Calculated properties

bare TiN(100), reaction BuCCH → C6H10* (in which its C bonds to the surface's N; BuCCH = 1-hexyne), 1.16 nm² cell by optB88-vdW//r2SCAN+rVV10 (remark: not checked against measurements) => reaction energy (from the separated reactants to the adsorbed products) -0.87 eV